formula & space group & case & method & remark & result \\
\hline
HfO2 & P42/nmc & interstitial W & r2SCAN with HSE06 band edges & a lower state may be missing; such peaks were too low in GaN & peak photon energy emitted if hole capture by the +3 charge state is radiative 1.71 eV \\
Si2ON2 & Cmc21 & interstitial Au & r2SCAN with HSE06 band edges & a lower state may be missing; the carriers may be the host's own; such peaks were too low in GaN & peak photon energy emitted if hole capture by the 0 charge state is radiative 2.62 eV \\
ferroelectric LiNbO3 & R3c, #161 & Ce dopant on a Li site & r2SCAN with HSE06 band edges & such peaks were too low in GaN; not checked against measurements & peak photon energy emitted if hole capture by the +2 charge state is radiative 2.37 eV \\
rutile SnO2 & P4_2/mnm, #136 & Co dopant on a Sn site & r2SCAN with HSE06 band edges & such peaks were too low in GaN; this method missed its lab check on levels & PL band maximum ħω_max for radiative capture of a CBM electron in charge state +1 1.53 eV \\
2H-WS2 & P6_3/mmc, #194 & Bi dopant on a S site & r2SCAN+rVV10 with HSE06 band edges & such peaks were too low in GaN; this method missed its lab check on levels & PL band maximum ħω_max for radiative capture of a CBM electron in charge state 0 1.20 eV \\
Al7 B1 N8 & Cm, #8 & C dopant on a B site, an ordered alloy & r2SCAN with HSE06 band edges & such peaks were too low in GaN; this method missed its lab check on levels & peak photon energy emitted if hole capture by the 0 charge state is radiative 2.28 eV \\
rhombohedral MoS2 & - & Sb dopant on a Mo site & r2SCAN+rVV10 with HSE06 band edges & such peaks were too low in GaN; this method missed its lab check on levels & PL band maximum ħω_max for radiative capture of a CBM electron in charge state 0 1.08 eV \\
cristobalite-like GeSe2 & I-42d, #122 & Si in an interstitial position & r2SCAN+rVV10 with HSE06 band edges & a lower state may be missing; such peaks were too low in GaN & PL band maximum ħω_max for radiative capture of a CBM electron in charge state +1 0.94 eV \\
monoclinic ZrO2 & - & Mg in an interstitial position & r2SCAN with HSE06 band edges + a polaron self-interaction correction & a lower state may be missing; such peaks were too low in GaN & peak photon energy emitted if hole capture by the +1 charge state is radiative 3.56 eV \\
4H-SiC & P63mc & W on Si's site, on the 2a site with 4 C neighbours at a mean 1.88 Å & r2SCAN with HSE06 band edges & such peaks were too low in GaN & peak photon energy emitted if hole capture by the 0 charge state is radiative 1.45 eV \\
InAl7N8 & Cm & Ta on Al's site, an ordered alloy, on the 4b site with 4 N neighbours at a mean 1.90 Å & r2SCAN with HSE06 band edges & such peaks were too low in GaN & peak photon energy emitted if hole capture by the +1 charge state is radiative 2.29 eV \\
2H-MoSe2 & P63/mmc & Y on Mo's site & r2SCAN+rVV10 with HSE06 band edges & the carriers may be the host's own; such peaks were too low in GaN; this method missed its lab check on levels & PL band maximum ħω_max for radiative capture of a CBM electron in charge state 0 1.03 eV \\
α-Ga2O3 & R-3c & interstitial C & r2SCAN with HSE06 band edges & a lower state may be missing; such peaks were too low in GaN & peak photon energy emitted if hole capture by the -1 charge state is radiative 2.65 eV \\
Ca1 F2 & Fm-3m, #225 & Hf dopant on a Ca site & r2SCAN with HSE06 band edges & such peaks were too low in GaN & peak photon energy emitted if hole capture by the +1 charge state is radiative 5.34 eV \\
cubic BAs & F-43m & F on As's site & r2SCAN with HSE06 band edges & such peaks were too low in GaN & peak photon energy emitted if hole capture by the -1 charge state is radiative 1.05 eV \\
tetragonal perovskite BaTiO3 & - & As in an interstitial position & r2SCAN with HSE06 band edges & the perfect host is probably unstable at 0 K; a lower state may be missing; a charge may not be stable; such peaks were too low in GaN & PL band maximum ħω_max for radiative capture of a CBM electron in charge state +4 0.82 eV \\
anatase (TiO2) & - & Cu dopant on a Ti site & r2SCAN with HSE06 band edges & such peaks were too low in GaN; this method missed its lab check on levels & peak photon energy emitted if hole capture by the -2 charge state is radiative 1.12 eV \\
Hf1 O4 Zr1 & P-1, #2 & Er dopant on a Hf site, an ordered alloy & r2SCAN with HSE06 band edges + a polaron self-interaction correction & a charge may not be stable; such peaks were too low in GaN; this method missed its lab check on levels & PL band maximum ħω_max for radiative capture of a CBM electron in charge state 0 3.64 eV \\
zinc-blende ZnSe & F-43m & interstitial Si & r2SCAN with HSE06 band edges & a lower state may be missing; a charge may not be stable; such peaks were too low in GaN & peak photon energy emitted if hole capture by the +1 charge state is radiative 0.65 eV \\
α-TeO2 & P41212 & Cr on Te's site & r2SCAN with HSE06 band edges & such peaks were too low in GaN; this method missed its lab check on levels & PL band maximum ħω_max for radiative capture of a CBM electron in charge state 0 1.15 eV \\
ferroelectric LiTaO3 & - & Sn dopant on a Ta site & r2SCAN with HSE06 band edges + a polaron self-interaction correction & such peaks were too low in GaN; this method missed its lab check on levels & PL band maximum ħω_max for radiative capture of a CBM electron in charge state 0 2.85 eV \\
β-Si3N4 & P6_3/m, #176 & As dopant on a N site, on the 6h site with 3 Si neighbours at a mean 1.74 Å & r2SCAN with HSE06 band edges & such peaks were too low in GaN & PL band maximum ħω_max for radiative capture of a CBM electron in charge state +2 3.55 eV \\
C & Fd-3m, #227 & Ni in an interstitial position & r2SCAN with HSE06 band edges & a lower state may be missing; such peaks were too low in GaN & PL band maximum ħω_max for radiative capture of a CBM electron in charge state +1 4.07 eV \\
zinc blende CdS & - & N in an interstitial position & r2SCAN with HSE06 band edges & a lower state may be missing; such peaks were too low in GaN & peak photon energy emitted if hole capture by the 0 charge state is radiative 0.84 eV \\